Computed values

* LuAsTe (P4/nmm): GGA-PBE formation energy from the elements -1.03 eV/atom
* Li5NBr2 (P4/mmm): r2SCAN+rVV10 formation energy from the elements -0.97 eV/atom
* KAgCO3 (Ibca): r2SCANh formation energy from the elements -1.43 eV/atom
* LiPbVO₄ (Fdd2): r2SCAN meta-GGA formation energy from the elements -2.18 eV/atom
* CdClF (P4/nmm): PBE0 formation energy from the elements -1.69 eV/atom
* NaLiCu₂O₄ (Cm): r2SCAN meta-GGA formation energy from the elements -1.17 eV/atom
* V₂ReN₂ (I4/mmm): r2SCAN meta-GGA formation energy from the elements -0.93 eV/atom
* Ca₂CdPb (Fm3̄m): r2SCAN meta-GGA formation energy from the elements -0.59 eV/atom
* Hf₇Ge₃O₂₀ (C2/c): r2SCAN meta-GGA formation energy from the elements -3.20 eV/atom
* CaBe₄CdAs₄ (P3̄m1): HSE06 hybrid DFT formation energy from the elements -0.42 eV/atom
* Mn₄Ni₃CuAs₄ (P4̄3m): r2SCAN meta-GGA formation energy from the elements -0.36 eV/atom
* Np₂In₅Sn (P4/mmm): r2SCAN meta-GGA formation energy from the elements -0.39 eV/atom
* LiSc₂Ir (Fm3̄m): GGA-PBE formation energy from the elements -0.66 eV/atom
* Pd2Si (I4/mmm), no spin: r2SCAN meta-GGA formation energy from the elements -0.62 eV/atom; vs lab value: Pd2Si (P-62m): formation enthalpy -240.2 kJ/mol
* NaScTiF6 (P-31c): r2SCAN meta-GGA formation energy from the elements -3.58 eV/atom
* Na2TeBr6 (P-31m): HSEsol formation energy from the elements -0.91 eV/atom
* HoOCl (R3̄m): r2SCAN+rVV10 formation energy from the elements -3.56 eV/atom; vs lab value: HoOCl (P4/nmm): formation enthalpy -239.2 kcal/mol (298 K)
* InF (P4/nmm): r2SCAN+U formation energy from the elements -1.87 eV/atom
* GdCu2In (Fm-3m): r2SCAN meta-GGA formation energy from the elements -0.32 eV/atom
* La₂RhAsTe (P6₃/mmc): GGA-PBE formation energy from the elements -1.43 eV/atom
* Cd₃BeS₄ (P4̄3m): r2SCANh formation energy from the elements -0.76 eV/atom
* BaCoO₂ (C2/c): r2SCAN meta-GGA formation energy from the elements -1.94 eV/atom
* K₂LiScSb₂ (Ibam): r2SCAN meta-GGA formation energy from the elements -0.87 eV/atom
* FeCo₃ (P4/mmm): r2SCAN meta-GGA formation energy from the elements -0.10 eV/atom
* NaOH (Amm2): r2SCAN+rVV10 formation energy from the elements -1.43 eV/atom; vs lab value: NaOH (rhombic, Cmcm): formation enthalpy -425 kJ/mol, or -1.47 eV/atom (298 K)
* Pt₃Al₂ (C2/m): GGA-PBE formation energy from the elements -0.90 eV/atom
* CaPb₂Sb₂ (R3̄m): r2SCAN+rVV10 formation energy from the elements -0.50 eV/atom
* K₂NaTlF₆ (Fm3̄m): HSE06 hybrid DFT formation energy from the elements -2.51 eV/atom
* zinc-blende ZnSe: HSEsol formation energy from the elements -0.86 eV/atom; vs lab value: formation enthalpy -39.9 kcal/mol
* TiTa₂Os₅B₂ (P4/mbm): GGA-PBE formation energy from the elements -0.49 eV/atom
* Ra₃AsAt₃ (Pmmm): r2SCAN meta-GGA formation energy from the elements -1.60 eV/atom
* Rh3PdSi4 (R3), no spin: r2SCAN meta-GGA formation energy from the elements -0.69 eV/atom